{"compound": "reaction PhEt* → cyclo[C(CH2CH2)CHCHCHCHCH]* + H* on Ru(10-15)", "system": "PhEt: ethylbenzene", "method": "RPBE//rev-vdW-DF2", "remark": "not checked against measurements", "reaction energy (each species adsorbed separately) [eV]": -0.30}
{"compound": "elementary step cyclo[CCH2CH(O)CHCHCH]* + O* -> cyclo[CCHCH(O)CHCHCH]* + OH* on the Mo(110) surface", "method": "r²SCAN+rVV10//rev-vdW-DF2", "remark": "not checked against measurements", "reaction energy (each species adsorbed separately) [eV]": 0.90}